We ran r²SCAN on TiHf6N8 in Fm-3m and found that its K0 is 261 GPa.